DFT results

Crystal; System; Theory; Remark; Y 3d5/2 chemical shift referenced to the substrate's own Y 3d5/2 line [eV]
clean Y2O3(111) (bixbyite, space group Ia-3); "surface Y atom (bonded to 5 O, and to O of the adsorbate; 0.8 Å below the adsorbate-free surface's top heavy atom; one of 2 alike) beside reacted EtOH (split into C2H5O (on Y) and H (on O)), coverage 0.52 per nm²"; HSE06 ΔSCF on r2SCAN+rVV10 geometries; "its lab check passed, but had no case like this; other products may be lower; less sure for a transition metal in a compound"; 0.32